First-principles data

| Formula | Method | Remark | Single-path hopping rate in the most favorable direction at 25 °C [s⁻¹] | Single-path hopping rate in the most favorable direction at 100 °C [s⁻¹] | Single-path hopping rate in the most favorable direction at 250 °C [s⁻¹] | Single-path hopping rate in the most favorable direction at 400 °C [s⁻¹] |
|---|---|---|---|---|---|---|
| single Pt adatom on a pseudomorphic Ag bilayer on Pt(111) | transition-state theory on r²SCAN+rVV10 with PBEsol's prefactor | not checked against measurements; the program warned about an electronic state; the slab's magnetism may be an artefact; the added element's arrangement is assumed; only a scale, as the barrier is under 3 kT | 2.1e+11 | 3.2e+11 | 5.3e+11 | 6.9e+11 |
| single sulfur atom on the (111) face of gold | transition-state theory on RPBE with r²SCAN+rVV10's prefactor | the same calculation in r2SCAN+rVV10 missed its lab check on barriers | 140000 | 4.8e+06 | 2.6e+08 | 2.5e+09 |